Computed values

Crystal  Symmetry  Case  Functional  Remark  Phonon thermal conductivity at 200 K [W/(m K)]  Phonon thermal conductivity at 400 K [W/(m K)]  Phonon thermal conductivity at 600 K [W/(m K)]
4H-carborundum  P6₃mc, No. 186  Y substitutional on C, 4H polytype, quasi-cubic (k) C site, charge +3, Y relaxed off the site, like an interstitial beside a vacancy, no free-carrier scattering, 1e20 defects/cm³, averaged over directions  PBEsol (partly with r²SCAN force constants) + T-matrix and Boltzmann transport  the same calculation in r2SCAN missed its lab check on dopants that give free carriers; the defect's scattering is probably a little low; from a small supercell, whose images affect the defect strongly; sensitive to a small gap between the defect's levels  175  87.7  64.2